{"compound": "Ge1 Lu5 S5", "space_group": "No. 12", "method": "r2SCAN", "volume [Å³/atom]": 22}
{"compound": "N3 Si1 Ti4", "space_group": "No. 194", "method": "r2SCAN", "volume [Å³/atom]": 11}